Simulation summary

A neutral O interstitial in UWB4 in Cmmm (24-atom cell) was studied in r²SCAN, where its mean density of states in a window of roughly ±0.4 eV centred on E_F equals 0.506 states/eV per atom, its spin polarization around the Fermi energy equals 29.09 % and its largest single-site spin moment (m_max) equals 1.704 Bohr magnetons.

A neutral Sc monovacancy (next to 3 S and 3 Se) in Sc4SeS3 in P6_3/mmc, #194 (48-atom cell) was studied in r2SCAN+SOC, where its mean density of states in a window of roughly ±0.4 eV centred on E_F equals 0.442 states/eV per atom.

Within HSE, neutral antisite Al on the Sn sublattice in YAlSn2 in P4/mmm, #123 (32-atom cell) is found to have a mean density of states in a window of roughly ±0.4 eV centred on E_F of 0.415 states/eV per atom.

Within MS-B86bl, a neutral Mg monovacancy (next to 5 Mg, 8 Ni and 1 Sc) in Mg3ScNi4 in P4/mmm, #123 (32-atom cell) (remark: doubtful: the average over energy may be far from the value at the Fermi level itself, and can even change the other way) is found to have a mean density of states in a window of roughly ±0.4 eV centred on E_F of 0.533 states/eV per atom.

Within HSE, a Mo dopant on a vanadium site in Cd2InVAs4 in I-4, #82 (1 in 4) is found to have a mean density of states in a window of roughly ±0.4 eV centred on E_F of 0.178 states/eV per atom.

A Nb dopant on a Fe site in L12 Ni3Fe (1 in 8) was studied in GGA-PBEsol, where its mean density of states in a window of roughly ±0.4 eV centred on E_F equals 0.863 states/eV per atom, its spin polarization around the Fermi energy equals -49.21 %, its net μ_spin per cell equals 33.09 Bohr magnetons and its largest single-site spin moment (m_max) equals 2.953 Bohr magnetons.

Within r²SCAN, CaY2HfAs4 in P2/m, #10 is found to have a mean density of states in a window of roughly ±0.4 eV centred on E_F of 0.127 states/eV per atom.

A P dopant on a Bi site in SrPd2Bi in R-3m, #166 (1 in 8) was studied in WC (remark: doubtful), where its mean density of states in a window of roughly ±0.4 eV centred on E_F equals 0.467 states/eV per atom.

Within GGA-PBEsol, a Nb dopant on a Sb site in CuSbF6 in Fm-3m, #225 (1 in 4) is found to have a mean density of states in a window of roughly ±0.4 eV centred on E_F of 0.295 states/eV per atom, a net μ_spin per cell of 0.000 Bohr magnetons and a largest single-site spin moment (m_max) of 0.000 Bohr magnetons.

Within r2SCAN+rVV10, Pd2O3 in Cmmm, #65 is found to have a mean density of states in a window of roughly ±0.4 eV centred on E_F of 0.335 states/eV per atom.

A neutral Zr monovacancy (next to 3 C and 3 N) in Zr8C3N4 in C2/m, #12 (30-atom cell) was studied in HSE, where its mean density of states in a window of roughly ±0.4 eV centred on E_F equals 0.229 states/eV per atom.

A Ga dopant on a Si site (next to 5 Ni, 2 Pd and 2 Pt) in PtPd2Ni5Si4 in Pm, #6 (1 in 8) was studied in SOGGA11, where its mean density of states in a window of roughly ±0.4 eV centred on E_F equals 0.309 states/eV per atom.

Within HSE, Pd2InGa in P4/mmm, #123 is found to have a mean density of states in a window of roughly ±0.4 eV centred on E_F of 0.269 states/eV per atom.

Within optB86b-vdW, ZrI2Cl in Ama2, #40 is found to have a mean density of states in a window of roughly ±0.4 eV centred on E_F of 0.607 states/eV per atom.

Neutral interstitial O in PtTiNb2S8 in P3m1, #156 (36-atom cell) was studied in GFN1-xTB (tight binding), where its mean density of states in a window of roughly ±0.4 eV centred on E_F equals 0.795 states/eV per atom.

Neutral antisite Cu on the Co sublattice in TaCo2Cu in P4/mmm, #123 (32-atom cell) was studied in GGA-PBEsol, where its mean density of states in a window of roughly ±0.4 eV centred on E_F equals 0.537 states/eV per atom.

Within GGA-PBEsol, PtCo2Ru2Al5 in C2/m, #12 is found to have a mean density of states in a window of roughly ±0.4 eV centred on E_F of 0.892 states/eV per atom.

Within r²SCAN, Ru2RhCo3Al6 in P1, #1 (remark: doubtful: a missing or small moment may come from starting with too little spin, or none) is found to have a mean density of states in a window of roughly ±0.4 eV centred on E_F of 0.327 states/eV per atom.

Within r²SCAN, Sr3MgO in Pm-3m, #221 is found to have a mean density of states in a window of roughly ±0.4 eV centred on E_F of 0.671 states/eV per atom.

NbRuCoAg in Pmmm, #47 was studied in vdW-DF-cx, where its mean density of states in a window of roughly ±0.4 eV centred on E_F equals 0.748 states/eV per atom and its largest single-site spin moment (m_max) equals 0.715 Bohr magnetons.

Within HSEsol, a Ga dopant on a Fe site in L21 Co2FeSi (1 in 8) is found to have a mean density of states in a window of roughly ±0.4 eV centred on E_F of 0.115 states/eV per atom, a spin polarization around the Fermi energy of 98.97 %, a net μ_spin per cell of 43 Bohr magnetons and a largest single-site spin moment (m_max) of 3.284 Bohr magnetons.

Within GGA-PBEsol, LaAuSi in Cmcm is found to have a mean density of states in a window of roughly ±0.4 eV centred on E_F of 0.582 states/eV per atom, a G_H of 44.61 GPa, a VRH-averaged elastic modulus E of 116.1 GPa, a Poisson's ratio (Hill) of 0.301, a polycrystalline longitudinal sound velocity of 4.195 km/s and a shear sound speed (polycrystalline) of 2.238 km/s.

Within r2SCAN+rVV10, WSnS4 in Cm, #8 is found to have a mean density of states in a window of roughly ±0.4 eV centred on E_F of 0.295 states/eV per atom.

Within GGA-PBEsol, Pt4Zn3Al in Fmmm, #69 is found to have a mean density of states in a window of roughly ±0.4 eV centred on E_F of 0.224 states/eV per atom.